Computed values

uncovered (110) face of molybdenum, O atom (in MoO2; bonded to Mo, and to 2 Mo of the surface) of the adsorbed product of the step MoO2Cl* → MoO2* + Cl* (earlier: MoO2Cl2 dissociates at its bond to Cl), coverage = 0.89/nm2 by r²SCAN on r²SCAN+rVV10 geometries (remark: the product may have lower forms) → ground-state partial charge on O from Bader analysis -1.10 e, Q_Bader of O (final state, incl. core-hole charge) -0.77 e, Bader electron gain ΔN of the adsorbate in response to core ionization (overestimates the transferred charge) 0.78
HfZrO4 in Pc, #7, complex of a fluorine dopant on an oxygen site and an aluminum dopant on a zirconium site, polar o-phase, (001) planes stacked Hf/Zr/Hf/Zr, q = 0, O site with 2 × d(Zr–O) of 2.04–2.16 Å and 1 × d(Hf–O) of 2.13 Å by DFT-r2SCAN → net Bader charge of one oxygen atom located 2.9 Å from the center of the defect, for the higher-valued of 2 kinds of site there -1.31 e, Bader charge of one Hf atom 3.1 Å from the defect center 2.66 e, Bader charge of one Zr atom 3.2 Å from the defect center 2.67 e, Bader charge of one O atom 3.2 Å from the defect center -1.31 e, Bader charge of one O atom 3.3 Å from the defect center -1.31 e, Bader charge of one O atom 3.4 Å from the defect center -1.34 e
HfO2(-111) (monoclinic, clean surface), surface O atom (bonded to 3 Hf, and to Hf of the adsorbate; 0.5 Å below the adsorbate-free surface's top heavy atom; one of 2 alike) beside the adsorbed product of the step Hf(NMe2)4 → Hf(NMe2)3* + NMe2*, coverage = 0.76/nm2 by r²SCAN on r²SCAN+rVV10 geometries (remark: the product may have lower forms) → ground-state partial charge on O from Bader analysis -1.37 e, Q_Bader of O (final state, incl. core-hole charge) -0.83 e, spread of initial-state O 1s binding-energy shifts over like sites (maximum minus minimum) 0.12 eV
α-cristobalite SiO2(101) slab with single (Q3) silanols at a coverage of 4.9 nm⁻², O atom (in C6H20HfN3O3Zr; bonded to Hf and Zr) of the adsorbed product of the step Hf-O-H* + Zr(NMe2)4 → Hf-O-Zr(NMe2)3* + HNMe2 (earlier: HfCl4 binds at O-H and loses Cl as HCl, then H2O replaces the grafted group's Cl with OH, releasing HCl (three times)), coverage = 0.61/nm2 by r²SCAN on r²SCAN+rVV10 geometries (remark: the product may have lower forms) → ground-state partial charge on O from Bader analysis -1.24 e, Q_Bader of O (final state, incl. core-hole charge) -0.74 e, Bader electron gain ΔN of the adsorbate in response to core ionization (overestimates the transferred charge) 0.15